First-principles data

| compound | system | functional | remark | solution energy with α-cristobalite consumed and monoclinic HfO2 released [eV per Si] |
|---|---|---|---|---|
| a free-standing (-111) film of 6 cation layers cut from monoclinic (P21/c) Hf0.5Zr0.5O2 | Hf and Zr in alternate planes, 2×1 cell, bare, doped with 1 Si for Hf per 88 Å² cell, dopants in the middle layers | one-shot HSE06 on r2SCAN+rVV10 orbitals and geometries | not checked against measurements | 2.301 |